Simulation summary

| Compound | System | Method | Remark | Ligand-uptake reaction energy [eV] |
|---|---|---|---|---|
| sixfold-coordinated site on the α-AlF3 (01-12) surface | reaction Al* + F* + CF3COOH(g) → Al(CF3COO)* + HF(g) at a top Al atom (originally bonded to 6 F), 1.92 nm² slab cell | ωB97M-V//r²SCAN+rVV10 | not checked against measurements | -1.08 |